Simulation summary

HfNbCu2 (Pccm, No. 49) was studied in r²SCAN, where its ΔEf equals -0.1 eV atom⁻¹.
Within r2SCAN+rVV10, VSbP (C2/m, No. 12) is found to have a ΔEf of -0.2 eV atom⁻¹.
Within r²SCAN, the SiCO4 (101) surface (I-4, No. 82) is found to have a surface energy σ of 1.1 J/m².
GeV2S5 (P-4m2, No. 115) was studied in r2SCAN+rVV10, where its ρ equals 3.70 g/cm3 and its decomposition energy ΔEd (compound minus competing phases) equals 25 meV atom⁻¹.
Li3Mn4CuP4 (Pccm) was studied in r²SCAN, where its total magnetic moment per atom equals 0.0 μB/atom.
V3BO6 (Pnma, No. 62) was studied in r2SCAN+U, where its ρ equals 4.46 g/cm3 and its decomposition energy ΔEd (compound minus competing phases) equals -3 meV atom⁻¹.
Within derived from the RPA on the spins' coupling (on r2SCAN+U's orbitals), LiYVO4 (Pmc21, No. 26) is found to have a RPA stabilization energy of the lowest antiferro- or ferrimagnetic order over FM of 13 meV per magnetic atom.
SrMoSiO6 (P1, No. 1) was studied in r²SCAN, where its mean atomic volume equals 14 Å³/atom.
Within r²SCAN, In5AlO4 (P2/m, No. 10) is found to have a ρ of 6.44 g/cm3, a decomposition energy ΔEd (compound minus competing phases) of 69 meV atom⁻¹, an E_coh of 4.23 eV atom⁻¹ and a Fermi-level density of states of 0.14 per eV per atom.
Sr4NiO5 (Pmmm, No. 47) was studied in r2SCAN+U, where its ρ equals 5.27 g/cm3 and its decomposition energy ΔEd (compound minus competing phases) equals 52 meV atom⁻¹.
Within HSE, bismuth uranate (Bi2UO6) (P-3m1, No. 164) is found to have a theoretical min. direct gap of 3.14 eV.
Within r2SCAN+U, KCr3O8 (C2/m, No. 12) is found to have a maximum local moment m_max of 2.30 Bohr magnetons, a net magnetization of 0.00 T and an energy of the lowest non-ferromagnetic order relative to the ferromagnetic state of -6 meV per magnetic atom.